Computed values

- Cs3Rb6Tl3Re12Te29Se (space group R3): Boltzmann equation in r²SCAN+rVV10 relative coherence contribution to the lattice thermal conductivity at room temperature (dispersion-corrected r2SCAN) 63 %, ratio of κ$_L$ in the most conductive direction to that in the least conductive at room temperature (Boltzmann transport, r²SCAN) 1.03, κ$_{lat}$ along the lowest-conductivity axis (T = 300 K, BTE, r²SCAN) 0.19 W/mK, mean relative phonon linewidth at room temperature (dispersion-corrected r2SCAN) 5.0 %, directionally averaged lattice thermal conductivity κ$_L$ at room temperature from the r2SCAN phonon BTE 0.19 W/mK
- AgCuGa$_2$Te$_2$Se$_2$ (space group C2, #5): Boltzmann equation in r²SCAN+rVV10 relative coherence contribution to the lattice thermal conductivity at room temperature (dispersion-corrected r2SCAN) 4.00 %, ratio of κ$_L$ in the most conductive direction to that in the least conductive at room temperature (Boltzmann transport, r²SCAN) 1.31, κ$_{lat}$ along the lowest-conductivity axis (T = 300 K, BTE, r²SCAN) 1.92 W/mK, mean relative phonon linewidth at room temperature (dispersion-corrected r2SCAN) 3.0 %, directionally averaged lattice thermal conductivity κ$_L$ at room temperature from the r2SCAN phonon BTE 2.21 W/mK
- ordered ZnSnSb$_{1.5}$As$_{0.5}$ (space group C2, #5): Boltzmann equation in r²SCAN+rVV10 relative coherence contribution to the lattice thermal conductivity at room temperature (dispersion-corrected r2SCAN) 1.00 %, ratio of κ$_L$ in the most conductive direction to that in the least conductive at room temperature (Boltzmann transport, r²SCAN) 1.02, κ$_{lat}$ along the lowest-conductivity axis (T = 300 K, BTE, r²SCAN) 10.87 W/mK, mean relative phonon linewidth at room temperature (dispersion-corrected r2SCAN) 1.1 %, directionally averaged lattice thermal conductivity κ$_L$ at room temperature from the r2SCAN phonon BTE 10.97 W/mK
- ordered Mg$_{0.25}$Hg$_{0.25}$Cd$_{0.5}$S (space group I$\bar{4}$2m, #121): Boltzmann equation in r²SCAN+rVV10 relative coherence contribution to the lattice thermal conductivity at room temperature (dispersion-corrected r2SCAN) 5.00 %, ratio of κ$_L$ in the most conductive direction to that in the least conductive at room temperature (Boltzmann transport, r²SCAN) 1.28, κ$_{lat}$ along the lowest-conductivity axis (T = 300 K, BTE, r²SCAN) 1.64 W/mK, mean relative phonon linewidth at room temperature (dispersion-corrected r2SCAN) 1.9 %, directionally averaged lattice thermal conductivity κ$_L$ at room temperature from the r2SCAN phonon BTE 1.95 W/mK
- BaSr$_3$Zn$_4$Sn$_{19}$ (space group R3m, #160): Boltzmann equation in r²SCAN+rVV10 relative coherence contribution to the lattice thermal conductivity at room temperature (dispersion-corrected r2SCAN) 53 %, ratio of κ$_L$ in the most conductive direction to that in the least conductive at room temperature (Boltzmann transport, r²SCAN) 1.04, κ$_{lat}$ along the lowest-conductivity axis (T = 300 K, BTE, r²SCAN) 0.30 W/mK, mean relative phonon linewidth at room temperature (dispersion-corrected r2SCAN) 5.4 %, directionally averaged lattice thermal conductivity κ$_L$ at room temperature from the r2SCAN phonon BTE 0.30 W/mK